Compound, Case, Method, Remark, Result
a-InGaZnO₄ cooled at a rate of 3 × 10¹² K/s, "O atom (bonded to 2 In, 1 Ga and 1 Zn; 2.27 Å from the defect) at an O vacancy (charge +2; the missing O was bonded to 2 In, 1 Ga and 1 Zn; nearest metals In at 2.0 Å, Zn at 2.1 Å, Ga at 2.3 Å, In at 2.8 Å and In at 2.8 Å)", DFT-r2SCAN, such values missed their lab check; a learned potential made the glass; includes a lasting rearrangement of the glass, quadrupole coupling C_Q of ¹⁷O -2.88 MHz; field-gradient asymmetry η 0.44
OH-terminated amorphous SiO₂ (4.1 OH nm⁻²), "MoO2Cl2 adsorbed on a full inhibitor layer of 1,3-dimethylimidazol-2-ylidene (bound by IMe + H* → C5H9N2*; 0.7 per nm²), simulation cell cross-section 1.45 nm²", rev-vdW-DF2//r²SCAN+rVV10, not checked against measurements; includes a rearrangement of the surface; one patch of a glass that a learned potential made; the slab has a lower form, molecular adsorption energy (negative if bound) -1.26 eV